Simulation summary

[optPBE-vdW] orthorhombic ZnHgSeTe (110) in Pmn2_1, slab thickness = 7.7 Å: theoretical band gap E_g = 1.15 eV
[vdW-DF3-opt1] tetragonal InZnHfSc (110) in P4mm, slab thickness = 8.9 Å: mean density of states in a window of roughly ±0.2 eV centred on E_F = 1.010 states/eV per atom
[r2SCAN+rVV10] tetragonal Al5Ni2Pt2Ru (110) in P4mm, slab thickness = 6.4 Å: surface energy per unit area = 1.84 J m-2
[r2SCAN] PtCu3 in Pm-3m, Pb substituting for Pt, 1 in 8: substitutional energy = 1.32 eV
[r2SCAN+rVV10] rhombohedral PdCo3Ti4 in R-3m: mean density of states in a window of roughly ±0.4 eV centred on E_F = 0.841 states/eV per atom, spin polarization P close to the Fermi level = 12.75 %, maximum spin magnetic moment on a single atom = 1.502 μB
[r2SCAN] trigonal CuRh2 in P-3m1, neutral copper monovacancy (VCu), supercell of 27 atoms: mean density of states in a window of roughly ±0.4 eV centred on E_F = 1.209 states/eV per atom
[HSE06] tetragonal NiPdLa4 (101) in P4/mcc, slab thickness = 9.5 Å (remark: doubtful: it includes the strain energy of another functional's geometry): surface energy per unit area = 0.74 J m-2
[r2SCAN+rVV10] niobium(II) oxide, film with its surfaces parallel to the (110) planes, approximately 10 Å thick: mean density of states in a window of roughly ±0.2 eV centred on E_F = 0.554 states/eV per atom